Calculated properties

a-SiO₂ surface at a free OH coverage of 1.4 per nm², one impact of a neutral 25 eV Ar atom, incident along the normal, aimed at a point 0.1 Å from the highest Si atom, on a line that passes 1.28 Å from O at the top and 1.96 Å from H 0.1 Å above the top, slab at 0 K, depths below the host's highest atom, negative above it
functional: r2SCAN molecular dynamics
remark: one trajectory, not a mean; a learned potential made the glass
distance between the projectile and the closest atom at time 65.8 fs: 3.03 Å
distance between the projectile and the closest atom at time 80.8 fs: 3.62 Å
distance between the projectile and the closest atom at time 95.8 fs: 3.65 Å

bare Pt(111), one impact of a neutral 14.3 eV Xe atom, incident at 45° from the normal, on a line that passes 1.34 Å from Pt at the top and 1.03 Å from Pt at the top, slab at 0 K, depths below the host's highest atom, negative above it
functional: r2SCAN molecular dynamics
remark: one trajectory, not a mean
distance between the projectile and the closest atom at time 89.4 fs: 2.09 Å
distance between the projectile and the closest atom at time 97 fs: 2.05 Å
distance between the projectile and the closest atom at time 131.4 fs: 2.32 Å
distance between the projectile and the closest atom at time 173.1 fs: 2.89 Å
distance between the projectile and the closest atom at time 213 fs: 3.84 Å
distance between the projectile and the closest atom at time 253.1 fs: 4.68 Å